Calculated properties

ReTa2 (space group #139) / DFT (r2SCAN) / bulk modulus 262 GPa
Ag2PdY3 (space group #123) / PET-OMat-S (machine-learned potential) / bulk modulus 69 GPa
Ge2RuTa2 (space group #127), same cell size and shape as Hf2RuGe2 / DFT (PBEsol) / bulk modulus 152 GPa
BaSr3Pd (space group I4mm) / DFT (r2SCAN) / bulk modulus 15 GPa
CdGa2S2Se2 (space group #1) / DFT (PBEsol) / bulk modulus 39 GPa
LaAgSb (space group P63/mmc) / hybrid DFT (HSE06) / bulk modulus 64 GPa
ordered Mg0.5Cd0.5Se (space group #38) / PET-MAD-S 1.6 (machine-learned potential) / bulk modulus 25 GPa
Ba2In2O5 (space group C2/m) / MACE-MPA-0 (machine-learned potential) / bulk modulus 68 GPa
Zr4SSe6Te (space group P3m1) / r2SCAN+D3(BJ) / bulk modulus 33 GPa
Cu2Sn4VZr (space group #99) / PET-OMat-S (machine-learned potential) / bulk modulus 86 GPa
Ba2BiLaO6 (space group #148) / MACE-MPA-0+D3(BJ) (machine-learned potential) (remark: doubtful: the cell is unstable against strain in DFT) / bulk modulus 108 GPa
P2PdRhZr4 (space group #6) / PET-OMat-S (machine-learned potential) / bulk modulus 144 GPa
Cu6LuSe8 (space group #225) / SevenNet-l3i5 (machine-learned potential) / bulk modulus 49 GPa
AsB6P3Sb2 (space group #156) / MACE-MPA-0 (machine-learned potential) / bulk modulus 146 GPa
Y2SSe2 (space group R3m) / rev-vdW-DF2 / bulk modulus 32 GPa
YAu4Mg2 (space group I4/mmm) / PET-OMAD-S (machine-learned potential) / bulk modulus 98 GPa
CdPbSnTe3 (space group #156) / PET-OMat-S (machine-learned potential) / bulk modulus 36 GPa
Al6BSb7 (space group #160) / PET-OMat-S (machine-learned potential) / bulk modulus 52 GPa
CoGdGe3 (space group #107) / DFT (r2SCAN) / bulk modulus 108 GPa
CO2 (space group #136) / r2SCAN+D3(BJ) / bulk modulus 11 GPa; vs experiment: CO2 (I, Pa-3): bulk modulus = 6.1 GPa
ordered ScAs0.5Sb0.5 (space group #194) / DFT (PBEsol) / bulk modulus 82 GPa
Cl6InLu (space group #15) / MACE-MPA-0+D3(BJ) (machine-learned potential) / bulk modulus 11 GPa
L12 Pd3Ti (space group #221) / MACE-MPA-0 (machine-learned potential) / bulk modulus 194 GPa
CaGd3Se4 (space group #65) / DFT (PBEsol) (remark: not the ground state) / bulk modulus 70 GPa